Task: estimate the DD-RSH-CAM result for Pd substituting for Ba in rhombohedral barium titanium oxide.
Answer: highest stable charge state 2 e and lowest thermodynamically stable charge state -2 e

Task: estimate the binary-encounter-Bethe (BEB) theory on G0W0 levels//ωB97X-D3(BJ) result for gaseous InF (name: indium monofluoride) (remark: not checked against measurements).
Answer: total electron-impact ionization cross section at 100 eV 5.59 Å², total electron-impact ionization cross section at 200 eV 4.95 Å², total electron-impact ionization cross section at 500 eV 3.24 Å² and total electron-impact ionization cross section at 1000 eV 2.06 Å²

Task: estimate the r2SCAN with semicore states result for an O atom (bonded to 1 In, 2 Ga and 1 Zn at 1.85 to 2.25 Å) in amorphous In-Ga-Zn oxide (In:Ga:Zn = 3:2:1) (defect-free, quenched sample 4) (remark: such values missed their lab check; a learned potential made the glass).
Answer: oxygen-17 quadrupolar coupling C_Q -2.54 MHz

Q: What does r2SCAN+rVV10 give for a gain peak (mostly the O-H stretch of OH bonded to Al and Hf) in the infrared difference spectrum (after less before, reacting groups only, field normal to the surface, 20 cm-1 line width) of the step O-H* + AlMe3 → O-AlMe2* + CH4 on HfO2(-111) (monoclinic, hydroxylated, terminal OH 2.3/nm², bridging OH 2.3/nm²) (cell covering 1.3 square nanometres) (remark: not checked against measurements; the product may have lower forms)?
A: The IR intensity gained per cell (single-line equivalent at equal height) is 1.6 km/mol.

Task: estimate the DD-PBE0 on HSE06 geometries result for Mn substituting for Ga adjacent to F substituting for N in wurtzite gallium(III) nitride (charge -1, spin 5/2, about C1 symmetry, nucleus: F with 2 Ga at 1.88 to 2.13 Å and 1 Mn at 2.09 Å, part of the defect, 2.09 Å from the atom with the most spin).
Answer: ¹⁹F isotropic hyperfine interaction A_iso 86.4 MHz, axial component b of the fluorine-19 hyperfine interaction (A∥ = a_iso + 2b) 9.41 MHz and Voronoi spin population of the atom 0.063 electrons

Task: estimate the RPBE ΔSCF on r2SCAN+rVV10 geometries result for a surface Ta atom (bonded to 5 N and H, and to C of the adsorbate; 0.7 Å below the adsorbate-free surface's top heavy atom) beside intact adsorbed Pt(MeCp)Me3 on clean, distorted cubic TaN(100) surface (adsorbed at a surface density of 0.65 × 10¹⁴ per cm²) (remark: its lab check passed, but had no case like this; the thin slab distorts; the surface is metastable, as it has a lower form; partly dissociated, with a bond stretched by over 18%; the slab is probably too thin, so it may be 0.4 eV off; its calibration, in a metal, may not carry over).
Answer: Ta 4f7/2 core-level binding energy (CLBE, Fermi-level reference, aligned to one measured peak) 23.90 eV

Task: estimate the harmonic transition-state theory on r2SCAN+rVV10//rev-vdW-DF2 result for the reaction Ru(CH2CHCHCH2)(PhEt)* → Ru(PhEt)* + CH2CHCHCH2* on Ru(10-11) (PhEt: ethylbenzene) (remark: the same calculation in rev-vdW-DF2 missed its lab check on barriers).
Answer: lg(k_rev/s⁻¹) at 300 °C, site-normalised, unit coverages 10.9

Task: estimate the rev-vdW-DF2 result for one zinc atom incorporated substitutionally on the titanium sublattice 1.0 Å beneath the C49-TiSi2(021) surface terminated by silicon (cell axes a < c < b, Zn moves off the lattice site on relaxation) (remark: this method missed its lab check on pure metals; the real surface would probably be partly covered by its own adatoms).
Answer: substitution energy E_sub (Zn on the Ti site, elemental solid reference states) 2.13 eV

Q: What does DD-r2SCAN give for Cu on Ti's site in anatase TiO2 (I41/amd) (net spin 5 μB at charge +2 and 4 μB at charge +1) (remark: the same atoms are lower as another defect; such values missed their lab check)?
A: The effective phonon energy at charge +2, +2/+1 configuration coordinate is 35 meV, the lattice relaxation energy in charge state +1, starting from the relaxed structure of charge state +2 is 1.08 eV, the S (q = +1, from the q = +2 geometry) is 25, the effective phonon energy at charge +1, +2/+1 configuration coordinate is 37 meV and the PL band width W(0 K) for electron capture by the +2 state is 0.51 eV.

Task: estimate the PBEsol ΔSCF on HSE06 geometries result for an O atom (bonded to 2 Si at 1.71 to 1.76 Å and 1 Zr at 2.17 Å; 1.5 Å from the defect's centre; 0.7 Å into the amorphous SiO2 from the interface) at an O vacancy (charge +2; 0.3 Å into the amorphous ZrO2 from the interface) in a stack of amorphous ZrO2 film on amorphous SiO2 (remark: atoms' shifts narrowly missed their lab check; one small model of the interface; includes a wider rearrangement of the stack; atoms move off their sites).
Answer: O 1s core-level shift (CLS) referenced to the same atom in the defect-free cell 3.17 eV, initial-state O 1s binding energy shift relative to the same atom in the defect-free structure 2.86 eV and O 1s chemical shift due to final-state effects, relative to the same atom in the defect-free system 0.31 eV

Task: estimate the DFT (r2SCAN) result for Al-doped ferroelectric orthorhombic ZrO2 (Pca2_1) with 12.5% of the cations substituted, the dopants clustered on neighboring sites and charge-compensating vacancies on 3.12% of the O sites (fully relaxed (zero stress), Zr28Al4O62 supercell, single ferroelectric domain, Voigt axes 1 ∥ long lattice vector and 3 ∥ P counted from fluorite) (remark: not checked against measurements).
Answer: e33 -2.10 C/m2, e31 -1.48 C/m2, e32 -2.33 C/m2, e15 -0.09 C/m2 and e24 0.62 C/m2

Q: What does DFT (r2SCAN) give for an O atom (bonded to 2 Ga and 1 Zn; 3.71 Å from the defect) at an O vacancy (charge 0; the missing O was bonded to 2 Ga and 1 Zn; nearest metals Ga at 1.5 Å, Ga at 1.6 Å, Zn at 3.3 Å, Ga at 3.3 Å and Ga at 3.5 Å) in amorphous Ga-Zn mixed oxide with a molar Ga-to-Zn ratio of 2:1 (remark: such values missed their lab check; a learned potential made the glass)?
A: The oxygen-17 quadrupolar coupling C_Q is 5.41 MHz and the EFG tensor asymmetry is 0.46.

Q: What does ωB97M-V//r2SCAN+rVV10 give for EtOH adsorbed on α-cristobalite SiO2(101) with 4.9 OCH3 per nm² (molecular adsorbate, areal density 0.61 nm⁻²) (remark: not checked against measurements; distant slab atoms move, so it may depend on the cell's size)?
A: The E_ads (negative for stable adsorption) is -0.54 eV.

Q: What does LAK on r2SCAN geometries give for an O atom (bonded to 2 Ga and 1 Zn; 1.89 Å from the defect) at interstitial H (charge +1; as a hydroxyl; nearest metals Ga at 2.4 Å, Ga at 2.4 Å, Ga at 2.5 Å, Ga at 2.9 Å and Zn at 3.1 Å) in amorphous Ga-Zn oxide (Ga:Zn = 5:1) (remark: such values missed their lab check; a learned potential made the glass)?
A: The oxygen-17 quadrupolar coupling C_Q is -4.59 MHz.

Q: What does r2SCAN-D4/SMD//B3LYP-D4 give for the aqueous cleavage of the Zn-S bond of Zn(OH)(H2O)2-SH (a cluster model of ZnS) by HF (3 further explicit waters, etchant at 1 mol/L, a path on which the metal first binds the new group) (remark: this method missed its lab check; the change with temperature is unreliable; the metal has fewer neighbors than in many solids, so may react far more easily than its film; the metal may hold too few waters; ωB97M-V's barriers on metals are below measured ones)?
A: The log₁₀(k_TST/s⁻¹) per bond (80 °C, [etchant] = 1 M) is 3.1.

Q: What does DFT (r2SCAN) give for wurtzite GaN co-doped with Li (16.7% of cation sites) and Ta (16.7% of cation sites) (no applied stress, one quasirandom Ga32Li8Ta8N48 supercell, single-domain homogeneous reversal by way of the h-BN-type structure) (remark: not checked against measurements)?
A: The polarisation switching barrier is 182.7 meV per formula unit, the E_reversed − E_initial (dopants fixed in place) is -8.0 meV per formula unit and the spontaneous polarisation along c, taken as half the switched charge is 115.9 μC/cm2.

Task: estimate the RPBE ΔSCF on r2SCAN+rVV10 geometries result for a surface W atom (bonded to H and 10 W, and to Ta of the adsorbate; 0.1 Å above the adsorbate-free surface's top heavy atom) beside intact adsorbed Ta(NMe2)5 on adsorbate-free W (110) facet (adsorbed at a surface density of 0.88 × 10¹⁴ per cm²) (remark: its lab check passed, but had no case like this; partly dissociated, with a bond stretched by over 18%; at best metastable, as a reacted form is lower).
Answer: W 4f7/2 core-level binding energy (CLBE, Fermi-level reference, aligned to one measured peak) 31.21 eV and W 4f7/2 BE shift from the substrate signal -0.18 eV

Q: What does HSE06 on r2SCAN geometries give for an O atom (bonded to 3 In and 1 Ga; 3.99 Å from the defect) at an O vacancy holding one H (charge +1; as H on metal; the missing O was bonded to 3 In and 1 Ga; nearest metals Ga at 2.0 Å, In at 2.1 Å, In at 2.2 Å, In at 2.4 Å and In at 3.6 Å) in amorphous In-Ga mixed oxide with a molar In-to-Ga ratio of 3:1 (remark: such values missed their lab check; a learned potential made the glass)?
A: The oxygen-17 quadrupolar coupling C_Q is 2.26 MHz.

Q: What does PBEsol on HSE06 geometries give for Zn substituting for Al adjacent to Li substituting for Al in wurtzite aluminium nitride (P6_3mc) (charge 0, spin 3/2, about Cs symmetry, nucleus: Al with 4 N at 1.87 to 1.89 Å, 1.89 Å from the atom with the most spin, mean of 2 alike, the higher in isotropic coupling's size of 2 such)?
A: The ²⁷Al quadrupolar coupling constant is 2.73 MHz and the Voronoi spin population of the atom is 0.000 electrons.

Task: estimate the HSE06 ΔSCF on r2SCAN+rVV10 geometries result for a surface O atom (bonded to Si, and to W of the adsorbate; 0.1 Å below the adsorbate-free surface's top heavy atom) beside the adsorbed product of the step O-H* + WF6 → O-WF5* + HF on dimerized (100) face of Si0.5Ge0.5, each dimer carrying OH on its silicon atom and H on its germanium atom, with the OH groups zigzagging from side to side along the row (adsorbed at a surface density of 0.82 × 10¹⁴ per cm²) (remark: its lab check passed, but had no case like this; one random arrangement of the alloy; the product may have lower forms; less sure, as electrons probably drifted into a level that the hole pulls down).
Answer: BE(O 1s) relative to E_vac of the surface prior to adsorption (single-line experimental calibration) 536.59 eV

Q: What does r2SCAN+rVV10 on rev-vdW-DF2 geometries give for an ordered monolayer of the thiol C18H38S (R-SH → RS* + ½ H2, R = octadecyl) on Ti(0001) (clean surface) (packing density 3.85 molecules/nm², 2 per supercell) (remark: not checked against measurements; r2SCAN+rVV10's magnetism here may be an artefact; without spin, though the layer may be magnetic)?
A: The reaction energy per molecule relative to the uncoated surface and gas-phase molecules (negative = favorable) is -4.61 eV.

Task: estimate the DFT (r2SCAN) result for a Ni interstitial defect in ordered AlSb0.125As0.875 (F-43m) (atomically ordered alloy).
Answer: Bader charge of the Ni atom in charge state +1 -0.22 e and Bader charge of the Ni atom in charge state 0 -0.46 e

Task: estimate the ωB97M-V/C-PCM//B3LYP-D4 result for the aqueous cleavage of the Si-F bond of Si(OH)3-F by acid hydrolysis with H3O⁺ (6 further explicit waters, etchant at 1 mol/L, associative path) (remark: this method missed its lab check; probably too high, as the hydronium must stay beside the bond).
Answer: largest free energy barrier at 25 °C measured from the reactants or any preceding minimum 88.4 kJ/mol and log₁₀(k_TST/s⁻¹) per bond (25 °C, [etchant] = 1 M) -2.7

Q: What does DFT (r2SCAN) give for an O atom (bonded to 3 In and 1 Ga; to 2 In and 1 Ga without the defect; 3.13 Å from the defect) at an O vacancy (charge 0; the missing O was bonded to 1 In and 2 Ga; nearest metals In at 1.5 Å, Ga at 1.9 Å, In at 3.2 Å, Ga at 3.2 Å and Ga at 3.4 Å) in amorphous In-Ga oxide (In:Ga = 2:1) (remark: not checked against measurements; a learned potential made the glass; includes a lasting rearrangement of the glass; with the core hole its sign may differ)?
A: The O 1s XPS binding energy shift (initial-state approximation) referenced to the mean of all O sites in the defect-free film is 0.17 eV and the O 1s BE shift (initial state only, same atom, defective minus pristine) is 0.12 eV.